Calculations on Cs2V2O(PO4)2 in #2 with r2SCAN+U shifted to the HSE06 gap yield a direct-transition absorption onset at α = 10 × 10⁴ cm⁻¹ of 5.79 eV. With r2SCAN+U+rVV10 shifted to the HSE06 gap, we obtain for ordered TiI0.5Cl1.5 in #31 a direct-transition absorption onset at α = 10 × 10⁴ cm⁻¹ of 3.84 eV. With r2SCAN shifted to the HSE06 gap, we obtain for Na2Pd(SeO4)2 in #2 a direct-transition absorption onset at α = 10 × 10⁴ cm⁻¹ of 5.47 eV. With r2SCAN+U shifted to the HSE06 gap, we obtain for LiFe2F6 in P42nm a direct-transition absorption onset at α = 10 × 10⁴ cm⁻¹ of 3.55 eV. With r2SCAN shifted to the HSE06 gap, we obtain for Na3Pu3TeS8 in #166 a direct-transition absorption onset at α = 10 × 10⁴ cm⁻¹ of 3.01 eV. With r2SCAN+rVV10 shifted to the HSE06 gap, we obtain for Cs3TlNp2Se6 in #12 a direct-transition absorption onset at α = 10 × 10⁴ cm⁻¹ of 2.77 eV. Calculations on La2Ce2O5Se2 in #139 with r2SCAN shifted to the HSE06 gap yield a direct-transition absorption onset at α = 10 × 10⁴ cm⁻¹ of 2.31 eV and an absorption coefficient at 589 nm from direct transitions of 9.6 per μm. Calculations on C28H14Cl2N4 in #2 with r2SCAN+rVV10 shifted to the HSE06 gap yield a direct-transition absorption onset at α = 10 × 10⁴ cm⁻¹ of 0.59 eV, an absorption coefficient at 589 nm from direct transitions of 26 per μm and a limiting efficiency of a 0.5-micrometre-thick solar cell based on the direct absorption spectrum of 6.1 %. Calculations on La7OsBr12 in R-3 with r2SCAN+rVV10 shifted to the HSE06 gap yield a direct-transition absorption onset at α = 10 × 10⁴ cm⁻¹ of 0.89 eV. Calculations on Rb3AcU2Te6 in C2/m with r2SCAN+rVV10 shifted to the HSE06 gap yield a direct-transition absorption onset at α = 10 × 10⁴ cm⁻¹ of 3.47 eV. Calculations on PaPuCl5 in #11 with r2SCAN+rVV10 shifted to the HSE06 gap yield a direct-transition absorption onset at α = 10 × 10⁴ cm⁻¹ of 0.88 eV. Calculations on C22H32Cl2Cu2N6O10 in #2 with r2SCAN+rVV10 shifted to the HSE06 gap yield a direct-transition absorption onset at α = 10 × 10⁴ cm⁻¹ of 4.15 eV. With r2SCAN+rVV10 shifted to the HSE06 gap, we obtain for Cs2PtO2 in #139 a direct-transition absorption onset at α = 10 × 10⁴ cm⁻¹ of 3.00 eV. Calculations on C20H22Br2I2N8O4S2 in #2 with r2SCAN+rVV10 shifted to the HSE06 gap yield a direct-transition absorption onset at α = 10 × 10⁴ cm⁻¹ of 3.54 eV. With r2SCAN shifted to the HSE06 gap, we obtain for Sr2CuAgP2 in #187 a direct-transition absorption onset at α = 10 × 10⁴ cm⁻¹ of 2.41 eV. With r2SCAN+U shifted to the HSE06 gap, we obtain for ZnTiMo(PO4)3 in R3c a direct-transition absorption onset at α = 10 × 10⁴ cm⁻¹ of 2.05 eV and an absorption coefficient at 589 nm from direct transitions of 13 per μm. Calculations on Ca3C3Cl2 in #63 with r2SCAN shifted to the HSE06 gap yield a direct-transition absorption onset at α = 10 × 10⁴ cm⁻¹ of 2.93 eV. With r2SCAN shifted to the HSE06 gap, we obtain for SrCa3(CO3)4 in #155 a direct-transition absorption onset at α = 10 × 10⁴ cm⁻¹ of 8.28 eV. Calculations on MnFe(PO4)2 in #31 with r2SCAN+U shifted to the HSE06 gap yield a direct-transition absorption onset at α = 10 × 10⁴ cm⁻¹ of 3.24 eV. Calculations on CrPSe3 in #2 with r2SCAN+rVV10 shifted to the HSE06 gap yield a direct-transition absorption onset at α = 10 × 10⁴ cm⁻¹ of 1.56 eV. Calculations on AgAsS in #62 with r2SCAN shifted to the HSE06 gap yield a direct-transition absorption onset at α = 10 × 10⁴ cm⁻¹ of 1.42 eV. Calculations on NaSrCrO4 in #11 with r2SCAN+U shifted to the HSE06 gap yield a direct-transition absorption onset at α = 10 × 10⁴ cm⁻¹ of 4.95 eV.